DFT results

Compound & Case & Theory & Remark & Result \\
\hline
amorphous form of Ga2O3 & O atom (bonded to 3 Ga at 1.86 to 1.94 Å) (the higher in coupling of 2 such), quenched sample no. 4, free of defects & HSE06 on r²SCAN geometries & such values missed their lab check; a learned potential made the glass & C_Q (e²qQ/h) of ¹⁷O 6.76 MHz \\
amorphous InGaZnO4 with a low mass density of 5.24 g cm⁻³ & O atom (of a hydroxyl; neighbours Ga at 1.85 Å (which has 4 O), Zn at 2.04 Å (3 O); H at 0.984 Å; 0.98 Å from the defect) at interstitial H (charge -1; as a hydroxyl; nearest metals Ga at 2.3 Å, Zn at 2.6 Å, Ga at 2.7 Å, Ga at 3.0 Å and In at 3.6 Å) & LAK on r²SCAN geometries & such values missed their lab check; a learned potential made the glass; metals trap two of the electrons, and in HSE06 such forms are almost never as stable as charge +1 & C_Q (e²qQ/h) of ¹⁷O 6.88 MHz; quadrupole asymmetry parameter η 0.56 \\
In-Zn-O in the amorphous phase (In:Zn at. ratio 1:3) & O atom (bonded to 3 Zn at 1.86 to 1.96 Å), quenched sample no. 4, free of defects & r2SCAN & such values missed their lab check; a learned potential made the glass & C_Q (e²qQ/h) of ¹⁷O 4.56 MHz; quadrupole asymmetry parameter η 0.46 \\
In-Ga-O in the amorphous phase (In:Ga at. ratio 1:5) & O atom (bonded to 3 Ga; 3.00 Å from the defect) at interstitial H (charge -1; as a hydroxyl; nearest metals Ga at 2.4 Å, Ga at 2.7 Å, In at 2.7 Å, Ga at 2.9 Å and Ga at 3.6 Å) & r2SCAN & such values missed their lab check; a learned potential made the glass; metals trap two of the electrons, and in HSE06 such forms are almost never as stable as charge +1; includes a lasting rearrangement of the glass & C_Q (e²qQ/h) of ¹⁷O 5.38 MHz; quadrupole asymmetry parameter η 0.62 \\
amorphous 1:3:6 indium-gallium-zinc oxide & O atom (bonded to 1 In, 1 Ga and 2 Zn; 2.89 Å from the defect) at interstitial H (charge +1; as a hydroxyl; nearest metals Zn at 2.5 Å, Zn at 2.5 Å, In at 2.7 Å, Ga at 2.9 Å and Zn at 3.0 Å) & LAK on r²SCAN geometries & such values missed their lab check; a learned potential made the glass; the structure isn't a minimum in HSE06 & C_Q (e²qQ/h) of ¹⁷O 2.78 MHz \\
amorphous 2:3:1 indium-gallium-zinc oxide & O atom (bonded to 1 In and 2 Ga at 1.85 to 2.17 Å), quenched sample no. 2, free of defects & r²SCAN with semicore states & such values missed their lab check; a learned potential made the glass & C_Q (e²qQ/h) of ¹⁷O 5.37 MHz \\
amorphous form of In2O3 & O atom (bonded to 4 In; 3.12 Å from the defect) at interstitial H (charge -1; as a hydroxyl; nearest metals In at 2.6 Å, In at 2.7 Å, In at 2.8 Å, In at 2.9 Å and In at 2.9 Å) & r2SCAN & such values missed their lab check; a learned potential made the glass; it may ionize in a larger cell; metals trap two of the electrons, and in HSE06 such forms are almost never as stable as charge +1; includes a lasting rearrangement of the glass & C_Q (e²qQ/h) of ¹⁷O 2.25 MHz; quadrupole asymmetry parameter η 0.43 \\
amorphous In-Ga-Zn oxide (In:Ga:Zn = 3:1:2) & O atom (bonded to 2 In and 1 Ga at 1.82 to 2.04 Å), defect-free, quenched sample 3 & LAK on r²SCAN geometries & such values missed their lab check; a learned potential made the glass & C_Q (e²qQ/h) of ¹⁷O 5.06 MHz \\
amorphous In-Ga-Zn oxide (In:Ga:Zn = 2:1:3) & O atom (bonded to 1 In, 1 Ga and 2 Zn; 2.77 Å from the defect) at an O vacancy holding one H (charge +1; as H on metal; the missing O was bonded to 1 In, 2 Ga and 1 Zn; nearest metals Ga at 1.8 Å, Zn at 2.0 Å, Ga at 2.3 Å, In at 2.6 Å and In at 3.3 Å) & r2SCAN & such values missed their lab check; a learned potential made the glass & C_Q (e²qQ/h) of ¹⁷O 1.93 MHz; quadrupole asymmetry parameter η 0.61 \\
amorphous 2:1:1 indium-gallium-zinc oxide & O atom (bonded to 3 In; 3.83 Å from the defect) at interstitial H (charge -1; as a hydroxyl; nearest metals In at 2.6 Å, Zn at 2.6 Å, In at 2.6 Å, In at 2.6 Å and Zn at 2.7 Å) & LAK on r²SCAN geometries & such values missed their lab check; a learned potential made the glass; it may ionize in a larger cell; metals trap two of the electrons, and in HSE06 such forms are almost never as stable as charge +1 & C_Q (e²qQ/h) of ¹⁷O 3.84 MHz \\
amorphous 4:2:3 indium-gallium-zinc oxide & O atom (bonded to 2 In and 2 Ga; to 2 In, 2 Ga and 1 Zn without the defect; 3.65 Å from the defect) at interstitial H (charge +1; as a hydroxyl; nearest metals Zn at 2.4 Å, Zn at 2.5 Å, Ga at 2.6 Å, In at 2.7 Å and In at 2.8 Å) & HSE06 on r²SCAN geometries & such values missed their lab check; a learned potential made the glass & C_Q (e²qQ/h) of ¹⁷O -2.51 MHz \\
amorphous 1:3:2 indium-gallium-zinc oxide & O atom (bonded to 1 Ga and 2 Zn; to 1 In, 1 Ga and 2 Zn without the defect; 1.90 Å from the defect) at an O vacancy holding one H (charge -1; as H on metal; the missing O was bonded to 2 Ga and 1 Zn; nearest metals Zn at 1.2 Å, Ga at 1.8 Å, Ga at 2.2 Å, Zn at 3.1 Å and Zn at 3.6 Å) & r2SCAN & such values missed their lab check; a learned potential made the glass; metals trap two of the electrons, and in HSE06 such forms are almost never as stable as charge +1; includes a lasting rearrangement of the glass & C_Q (e²qQ/h) of ¹⁷O 4.61 MHz; quadrupole asymmetry parameter η 0.50 \\
amorphous In-Ga-Zn oxide (In:Ga:Zn = 10:1:1) & O atom (bonded to 2 In and 1 Ga; 3.40 Å from the defect) at an O vacancy (charge +2; the missing O was bonded to 3 In; nearest metals In at 2.3 Å, In at 2.5 Å, In at 3.0 Å, In at 3.2 Å and In at 3.5 Å) & r2SCAN & such values missed their lab check; a learned potential made the glass & C_Q (e²qQ/h) of ¹⁷O 6.90 MHz; quadrupole asymmetry parameter η 0.56 \\
amorphous 1:1:2 indium-gallium-zinc oxide & O atom (bonded to 2 In and 2 Zn at 1.86 to 2.17 Å), quenched sample no. 4, free of defects & HSE06 on r²SCAN geometries & such values missed their lab check; a learned potential made the glass & C_Q (e²qQ/h) of ¹⁷O 1.91 MHz \\
amorphous 5:1:6 indium-gallium-zinc oxide & O atom (bonded to 2 In and 2 Zn; 3.08 Å from the defect) at interstitial H (charge -1; as H on metal; nearest metals In at 1.9 Å, Zn at 1.9 Å, Zn at 3.0 Å, In at 3.1 Å and In at 3.3 Å) & LAK on r²SCAN geometries & such values missed their lab check; a learned potential made the glass; usually not the lowest form at this charge & C_Q (e²qQ/h) of ¹⁷O 2.76 MHz \\
amorphous 3:2:1 indium-gallium-zinc oxide & O atom (bonded to 2 Ga and 1 Zn at 1.83 to 2.03 Å), quenched sample no. 2, free of defects & r²SCAN with semicore states & such values missed their lab check; a learned potential made the glass & C_Q (e²qQ/h) of ¹⁷O 5.24 MHz \\